Simulation summary

Compound & Space group & System & Functional & Remark & Isotropic hyperfine coupling constant of ¹⁷⁷Hf [MHz] & Dipolar ¹⁷⁷Hf hyperfine coupling constant T (A∥ = a$_{iso}$ + 2T) [MHz] \\
\hline
HfO$_2$ & Pca2$_1$ & Sc$_{Hf}$-C$_{O}$ associate, charge 0, spin 1/2, on the O site with 3 Hf at a mean 2.10 Å, about C1 symmetry, nucleus: Hf with 6 O at 2.09 to 2.36 Å and 1 C at 2.21 Å, 2.21 Å from the atom with the most spin & DD-PBE0 on HSE06 geometries & this charge is never the stable one; the electron may be partly the host's own; the isotropic part lacks core polarization & 36.6 & 7.38 \\